Computed values

| compound | symmetry | case | functional | result |
|---|---|---|---|---|
| Li3Ce2TiSe6 | C2/m | - | r²SCAN | E_f -1.7 eV per atom |
| LaHCl2 | R3m | - | HSE | calculated E_g^dir 5.63 eV; calculated E_g (with SOC) 5.62 eV |
| IrLiGe | P4/nmm | - | r²SCAN | E_f -0.5 eV per atom |
| BiPd6Ce | P4/mmm | - | r²SCAN | Drude plasma frequency 3.04 eV; RMS Fermi velocity 3.66 ×10⁵ m/s; figure of merit ρ_0λ 21.2 ×10⁻¹⁶ Ω m²; minimum plasma frequency 1.91 eV; largest principal plasma frequency 3.47 eV; ρλ product along the best axis 16.7 ×10⁻¹⁶ Ω m² |
| SnGaBr3 | R3c | - | r²SCAN+rVV10 | E_f -0.7 eV per atom |
| NiK2P2 | Cmcm | - | r²SCAN | m_e* 1.50 m_0 |
| UCu2Tl2Se4 | C2/m | - | r²SCAN+rVV10 | number of electrons in occupied 6s states per Tl atom 1.9; normalized first moment of the occupied Tl 6s projected density of states about the VBM -5.45 eV; number of electrons in occupied 6p states per Tl atom 0.9; number of electrons in occupied 3d states per Cu atom 9.7; normalized first moment of the occupied Cu 3d projected density of states about the VBM -2.56 eV; number of electrons in occupied 6d states per U atom 2.5 |
| RhGaAl2 | Cmcm | - | r²SCAN | average Bader charge of Rh -2.73 e; average Bader charge of Ga 0.13 e; average Bader charge of Al 1.30 e |
| Ba4SbSe2 | I41/amd | - | r²SCAN+rVV10 | main component V_zz of the EFG tensor at Ba -2.08 ×10²¹ V/m²; η of the EFG at Ba 0.75; absolute value of eQV_zz/h at the barium nucleus 11.9 MHz; position of the highest-frequency peak in the barium NQR spectrum 6.47 MHz; main component V_zz of the EFG tensor at Sb 2.18 ×10²¹ V/m²; η of the EFG at Sb 0.00 |
| PtIr7Rh2 | P-1 | - | r²SCAN | intensity reflection coefficient at 450 nm 76 %; intensity reflection coefficient at 550 nm 76 %; intensity reflection coefficient at 633 nm 77 %; intensity reflection coefficient at 650 nm 77 % |
| LaMo3B4O12 | R32 | - | r²SCAN+U | pressure derivative of the band gap 10.6 meV/GPa; calculated derivative of the band gap with respect to ln V -1.66 eV; calculated derivative of the smallest direct gap with respect to ln V -1.57 eV; log-log slope of magnetic moment versus volume 0.21; bulk modulus under hydrostatic loading 156 GPa |
| La5P4S | I4/mmm | - | r²SCAN+rVV10 | worst-axis ρ_0λ 65.4 ×10⁻¹⁶ Ω m² |
| Y5Mg4Ru4 | I4/m | 99Ru Mössbauer spectrum | r²SCAN | Ru isomer shift relative to Ru metal -0.03 mm/s; nuclear quadrupole coupling constant of ruthenium -0.08 mm/s; main component V_zz of the EFG tensor at Ru -1.03 ×10²¹ V/m²; η of the EFG at Ru 0.87 |
| Nb2InBa3O9 | P-3m1 | - | r²SCAN | partial DOS of Ba 5d states at E_F per eV and Ba atom 0.050; partial DOS of In 5s states at E_F per eV and In atom 0.001; partial DOS of In 5p states at E_F per eV and In atom 0.012; partial DOS of Nb 4d states at E_F per eV and Nb atom 1.07; partial DOS of O 2p states at E_F per eV and O atom 0.055 |
| BiInCa2Sb | P21/m | - | r²SCAN+rVV10 | Drude plasma frequency 4.10 eV; RMS Fermi velocity 10.6 ×10⁵ m/s; figure of merit ρ_0λ 32.0 ×10⁻¹⁶ Ω m²; minimum plasma frequency 0.53 eV; largest principal plasma frequency 5.18 eV; ρλ product along the best axis 20.2 ×10⁻¹⁶ Ω m² |
| ErZn3 | Pnma | - | r²SCAN | E_f -0.4 eV per atom |
| MoNa3O3F3 | R3 | - | r²SCAN | pressure derivative of the band gap 20.1 meV/GPa; calculated derivative of the band gap with respect to ln V -1.02 eV; calculated derivative of the smallest direct gap with respect to ln V -1.06 eV; bulk modulus under hydrostatic loading 50.7 GPa |
| Rb5O2Cl | I4/mcm | - | r²SCAN+rVV10 | cell volume per atom 26 Å³ per atom |
| Nb2Ti3Sr4O15 | R-3m | - | r²SCAN | DOS effective mass m_d* of the conduction band 1.7 m_0; CB effective density of states at room temperature 5.5e+19 cm⁻³; CB1–CB2 separation 0.00 eV; hole effective mass 2.3 m_0; m*_DOS,h 4.4 m_0; effective valence band density of states (300 K) 2.3e+20 cm⁻³ |
| GaMn4MgC2 | P-6m2 | - | r²SCAN | Drude plasma frequency 2.27 eV; RMS Fermi velocity 2.83 ×10⁵ m/s; figure of merit ρ_0λ 27.9 ×10⁻¹⁶ Ω m²; minimum plasma frequency 2.24 eV; largest principal plasma frequency 2.29 eV; ρλ product along the best axis 26.3 ×10⁻¹⁶ Ω m² |
| C16H12MnN8 | C2/c | - | r²SCAN+rVV10 | E_f 0.0 eV per atom |
| Ni2Y6Sb | Immm | - | r²SCAN | mean Y Bader volume 22.0 Å³; mean Ni Bader volume 28.0 Å³; mean Sb Bader volume 44.9 Å³ |
| Sr2(BO3)Br | P-3m1 | - | r²SCAN | energy above the ground-state hull 0.0 meV atom⁻¹; energy of cohesion 5.78 eV per atom; mass density 4.11 g/cm3 |
| La2PtAu3 | Pmm2 | - | r²SCAN | hyperbolic spectral bandwidth Δ(ħω) 0.00 eV; average interband dielectric loss factor ε″ over the 800–2500 nm band 24 |